Simulation summary

Co3Fe3Pt2 (P-4m2, #115) by DFT-PBE => density of states N(E) averaged over approximately EF ± 0.2 eV 0.978 states/eV per atom, spin polarization around the Fermi energy -60.66 %, maximum atom-resolved spin moment 2.793 μ_B